Calculated properties

scandium-doped wurtzite GaN (16.7% of cation sites), (0001) film at +3% biaxial strain, one quasi-random Ga40Sc8N48 cell, uniform polarization reversal through the layered hexagonal structure; DFT-PBEsol (remark: not checked against measurements); activation barrier for ferroelectric switching 281.4 meV per formula unit; energy difference between the reversed and initial states at fixed dopant positions 0.0 meV per formula unit
reaction Ti(N(CH3)2)2* + H* → Ti(N(CH3)2)* + HN(CH3)2* on Si-terminated C54-TiSi2(111); rev-vdW-DF2 (remark: this method puts whole depositions too far uphill); reaction energy at infinite separation of the adsorbed species 0.17 eV
the gas-phase dissociative electron attachment e⁻ + RhCp(CO)(N2) → RhCp(N2)⁻ + CO; ωB97M-V//ωB97X-D3(BJ) (remark: not checked against measurements); 0 K thermochemical threshold energy 0.96 eV
amorphous In-Ga-Zn-O (In:Ga:Zn = 2:1:1), O atom (bonded to 1 In and 2 Ga at 1.83 to 2.12 Å), defect-free, quenched sample 2; r2SCAN with semicore states (remark: such values missed their lab check; a learned potential made the glass); ¹⁷O quadrupole coupling C_Q (eQV_zz/h) 3.88 MHz
InGaZnO4 [P2/m], Al on Ga's site next to interstitial O, Ga and Zn ordered in rows, charge +2, C1 symmetry, local vibrational mode: the 2nd highest of 5; HSE06 at r2SCAN's lattice (remark: its lab check passed, but had no case like this); harmonic vibrational wavenumber 778 1/cm
a-Al2O3 slab with 7.2 surface OH per nm², reaction O-H* + SiMe2Cl2 → O-SiMe2Cl* + HCl (SiMe2Cl2 = dichlorodimethylsilane), 1.11 nm² cell, gas at 10 Pa; transition-state theory on r2SCAN+rVV10 (remark: this method missed its lab check on sticking probabilities; one patch of a glass that a learned potential made; the adsorbed product is no minimum; the slab has a lower form); log10 of the net turnover frequency in s⁻¹ at 150 °C, neglecting competing reactions 4.4; log10 of the net turnover frequency in s⁻¹ at 250 °C, neglecting competing reactions 4.3; log10 of the net turnover frequency in s⁻¹ at 350 °C, neglecting competing reactions 4.3; log10 of the net turnover frequency in s⁻¹ at 450 °C, neglecting competing reactions 4.2
gaseous PCl, name: phosphorus monochloride; ωB97M-V//ωB97X-D3(BJ); P 3p contribution to the hole orbital after ionisation without geometry relaxation 81 %; Cl 3p contribution to the hole orbital after ionisation without geometry relaxation 18 %; r_rms (ionized orbital, vertical ionization) 1.6 angstrom
gaseous ZnBrI, name: bromoiodozinc; CCSD(T)//ωB97X-D3(BJ) (remark: not checked against measurements); adiabatic ionization energy 9.86 eV; adiabatic electron affinity 1.21 eV
the reaction H2O* → OH* + H* on Mo/Si-terminated tetragonal MoSi2(110); rev-vdW-DF2 (remark: not checked against measurements); reaction energy at infinite separation of the adsorbed species -0.37 eV
a 2-atom Ag cluster on bare Si(100), with buckled dimers (p(2×2)), lowest form found, unreacted with the surface; DFT-PBEsol (remark: the same calculation in r2SCAN+rVV10 missed its lab check; may include a change of the surface itself); energy gain per atom on clustering of isolated adatoms (positive if clustering is favorable) 0.09 eV; single-atom removal energy, referenced to an isolated adatom on the surface 0.19 eV; energy per atom above the bulk-metal reference 0.38 eV; average binding energy per atom of the supported cluster, free-atom reference (positive = bound) 2.70 eV
SiH4 adsorbed on TiN(111), with a full layer of O in the places of the next N, and H on one O in three, coverage 1.08 per nm², intact; r2SCAN+rVV10 (remark: an idealized termination); adsorption-induced deformation energy of the surface 0.00 eV; adsorbate contribution to the deformation energy 0.01 eV; E_int between the deformed adsorbate and surface -0.32 eV; change in nonlocal dispersion energy on adsorption -0.17 eV; ΔE_ZPE on adsorption 0.04 eV; largest harmonic wavenumber of the adsorbed species 2243 1/cm
alpha-quartz SiO2, (C_Si + H_i) complex, charge 0, spin 1/2, about C1 symmetry, nucleus: Si with 4 O at 1.61 to 1.65 Å, 2.66 Å from the atom with the most spin; DD-PBE0 on HSE06 geometries (remark: this charge is never the stable one; the isotropic part lacks core polarization); ²⁹Si Fermi contact term -9.39 MHz; anisotropic ²⁹Si hyperfine constant b (A∥ = a + 2b) -1.66 MHz
amorphous In-Ga-Zn-O (In:Ga:Zn = 3:1:2), In atom (with a share of the trapped electrons; neighbours O at 2.11, 2.19, 2.27 and 2.34 Å; nearest metal Zn at 2.88 Å; 1.99 Å from the defect) at an O vacancy (charge 0; the missing O was bonded to 2 In and 2 Zn; nearest metals Zn at 1.7 Å, In at 2.0 Å, Zn at 2.3 Å, In at 2.5 Å and In at 3.2 Å); r2SCAN ΔSCF (remark: not checked against measurements; a learned potential made the glass; it may ionize in a larger cell); In 3d binding energy relative to the average for indium in the defect-free film -0.54 eV
Ga2O3 in the amorphous state, O atom (neighbours Ga at 1.84 Å (which has 4 O), Ga at 1.96 Å (5 O), Ga at 2.04 Å (4 O); 2.48 Å from the defect) at an O vacancy (charge 0; the missing O was bonded to 3 Ga; nearest metals Ga at 1.4 Å, Ga at 1.6 Å, Ga at 2.1 Å, Ga at 3.0 Å and Ga at 3.4 Å), 1 eV broadening, energy scale calibrated to ZnO's measured peak; r2SCAN with half a core hole (remark: not checked against measurements; a learned potential made the glass); oxygen K-edge photoabsorption cross section at peak 1 of 3 1.19 Mb; peak absorption cross section at the oxygen K edge (2nd peak out of 3) 1.09 Mb; peak absorption cross section σ_peak at the oxygen K edge (3rd peak out of 3) 0.63 Mb
pristine platinum (111) surface, one impact of a neutral 6.8 eV Xe atom, incident at 30° from the normal, on a line that passes 0.41 Å from Pt at the top and 0.81 Å from Pt 2.3 Å below the top, slab at 0 K, depths below the host's highest atom, negative above it; r2SCAN molecular dynamics (remark: one trajectory, not a mean); distance from the projectile to the nearest atom at 129.6 fs 2.62 angstrom; distance from the projectile to the nearest atom at 171.6 fs 3.46 angstrom; distance from the projectile to the nearest atom at 207.6 fs 3.88 angstrom; distance from the projectile to the nearest atom at 243.6 fs 4.30 angstrom; distance from the projectile to the nearest atom at 279.6 fs 4.73 angstrom
wurtzite GaN [P6_3mc, No. 186], As_Ga defect, net spin 0 μB at charge +2 and 1 μB at charge +1; DD-r2SCAN (remark: one charge is never the lowest (negative U); such barriers missed their lab check, and real ones can be far lower); classical barrier to hole trapping by the defect in charge state +1, from configuration-coordinate curves 0.41 eV
wurtzite AlN with Mg on 16.7% of the cation sites and Ta on 8.33% of the cation sites, (0001) film at -2% biaxial strain, one quasi-random Al36Mg8Ta4N48 cell; r2SCAN+rVV10; ρ 4.134 g cm⁻³; effective polar phonon frequency normal to the c axis 659 1/cm; effective polar phonon frequency along the c axis 600 1/cm
a-InZnO (In:Zn = 1:3), O atom (bonded to 2 In and 2 Zn; 3.33 Å from the defect) at interstitial H (charge +1; as a hydroxyl; nearest metals Zn at 2.5 Å, Zn at 2.5 Å, Zn at 2.5 Å, Zn at 2.6 Å and Zn at 2.7 Å); LAK on r2SCAN geometries (remark: such values missed their lab check; a learned potential made the glass); ¹⁷O quadrupole coupling C_Q (eQV_zz/h) 0.76 MHz
gaseous SiH2Me, name: dihydrido(methyl)silicon; binary-encounter-Bethe (BEB) theory on Hartree-Fock orbitals with an ωB97M-V threshold (remark: not checked against measurements); total ionisation cross section σ_ion for 70 eV electrons 7.30 Å²; total ionisation cross section σ_ion for 100 eV electrons 6.84 Å²; total ionisation cross section σ_ion for 200 eV electrons 5.13 Å²; total ionisation cross section σ_ion for 500 eV electrons 2.88 Å²; total ionisation cross section σ_ion for 1000 eV electrons 1.71 Å²
Hf(NMe2)4 adsorbed on hydroxylated rutile SnO2(110), with 4.7 terminal OH and 4.7 bridging OH per nm², coverage 0.78 per nm², intact; r2SCAN+rVV10 (remark: the gap nearly closes, so it's sensitive to the cell and method; at best metastable, as a reacted form is lower in r2SCAN+rVV10); net atoms-in-molecules (Bader) charge on the adsorbate 0.65 e; E_vac(after adsorption) − E_vac(before adsorption) -1.76 eV; absolute value of the Hirshfeld magnetic moment on the adsorbate 0.73 Bohr magnetons
gas-phase reaction GeCl3(NEtMe) → GeCl3 + NEtMe; PBE0-D3(BJ); d(Ge-N) to the leaving ligand in the reactant 1.795 angstrom; total Mayer-Wiberg bond order to the leaving ligand 0.90; relaxed bond stiffness (inverse compliance) of the bond being cleaved 354 N/m; Bader charge of the leaving ligand in the reactant -0.42 e; unrelaxed electronic dissociation energy 309 kJ/mol
MoO2Br2/Mo(110); detailed balance with unit sticking on RPBE//rev-vdW-DF2 (remark: the same calculation in rev-vdW-DF2 missed its lab check on binding energies); log10 of the thermal desorption rate constant k_des in s⁻¹ at 200 °C -16.2; log10 of the thermal desorption rate constant k_des in s⁻¹ at 300 °C -10.3; log10 of the thermal desorption rate constant k_des in s⁻¹ at 400 °C -6.1
4H-SiC, Co_Si defect, 4H polytype, hexagonal (h) Si site, charge -2, 3 unpaired electrons, no free-carrier scattering, 1e20 defects/cm³; PBEsol (partly with r2SCAN force constants) + T-matrix and Boltzmann transport (remark: the same calculation in r2SCAN missed its lab check on dopants that give free carriers; the defect's scattering is probably a little low; leaves out scattering by the defect's spin or reorientation; from a small supercell, whose images affect the defect strongly); average phonon-defect scattering rate at 2 THz 0.22 ns⁻¹; average phonon-defect scattering rate at 3 THz 1.6 ns⁻¹; average phonon-defect scattering rate at 4 THz 11 ns⁻¹; average phonon-defect scattering rate at 6 THz 270 ns⁻¹; average phonon-defect scattering rate at 8 THz 100 ns⁻¹; average phonon-defect scattering rate at 12 THz 98 ns⁻¹
monoclinic ZrO2(-111), hydroxylated, with 4.5 bridging OH groups per square nanometre, etch step *Zr + *OH + HF(g) + H2O(g) → *Zr-F + H2O(g) + H2O(g) (HF turning OH into H2O, with H2O as the proton's relay), 1.33 nm² cell; HSE06-D3(BJ)//r2SCAN+rVV10 (remark: not checked against measurements; no saddle was found; the barrier from the intact adsorbed state is unknown); overall barrier height with desorption, max(Ej − Ei) for state j after state i 1.79 eV